Simulation summary

According to r²SCAN+rVV10, Y6Sb2As3Te (C2/m) has an elastic constant (C11) of 172 GPa, an elastic constant (C12) of 25.1 GPa, an elastic constant (C13) of 28.8 GPa, an elastic constant (C22) of 138 GPa, an elastic constant (C23) of 63.0 GPa and an elastic constant (C33) of 134 GPa. At the r2SCAN level, double perovskite Pr<sub>2</sub>MgIrO<sub>6</sub> shows an elastic constant (C46) of -4.3 GPa. At the r2SCAN level, SrCa3La2Sb2O12 (P1) shows an elastic constant (C45) of -2.3 GPa, an elastic constant (C46) of -5.2 GPa and an elastic constant (C56) of 1.4 GPa. According to r2SCAN, AgInSnS<sub>4</sub> (Imma) has an elastic constant (C11) of 115 GPa, an elastic constant (C12) of 38.5 GPa, an elastic constant (C13) of 61.6 GPa, an elastic constant (C22) of 107 GPa, an elastic constant (C23) of 62.3 GPa and an elastic constant (C33) of 87.5 GPa. According to r2SCAN, Ag<sub>6</sub>AuSb (P4/mmm) has an elastic constant (C11) of 143 GPa, an elastic constant (C12) of 70.4 GPa, an elastic constant (C13) of 85.9 GPa, an elastic constant (C33) of 119 GPa, an elastic constant (C44) of 31.1 GPa and an elastic constant (C66) of 8.7 GPa. According to r2SCAN, Ca<sub>2</sub>Ti<sub>6</sub>O<sub>11</sub>N<sub>2</sub> (Cm) has an elastic constant (C46) of 15.4 GPa. At the r2SCAN level, TaFe4Ni (F-43m) shows an elastic constant (C11) of 280 GPa, an elastic constant (C12) of 141 GPa and an elastic constant (C44) of 121 GPa. At the r2SCAN level, hafnium(IV) nitride (Fd-3m) shows an elastic constant (C11) of 335 GPa, an elastic constant (C12) of 177 GPa and an elastic constant (C44) of 123 GPa.